Calculations on InSe in R-3m with r2SCAN+rVV10 yield a volume of 29.6 Å³ per atom.
Calculations on Pt$_4$RuTaSi in P4/mmm with r2SCAN yield a theoretical E$_{gap}$ of 0.00 eV.
With PBEsol, at 300 K with vibrations, we obtain for AlZr$_3$N in Cmcm a PBEsol volume at 300 K including vibrational effects of 17.22 Å³ per atom.
Calculations on Hf2Ni2Bi3 in R3m with LDA yield a mass density of 11.64 g/cc and a density of states at the Fermi energy of 0.32 per eV per atom.